Within PET-OMat-S (machine-learned potential), In<sub>3</sub>GaSb<sub>2</sub>N<sub>2</sub> [No. 6] is found to have an energy of mixing from In3GaN4 and In3GaSb4 in the Pm structure of 180.1 meV/atom.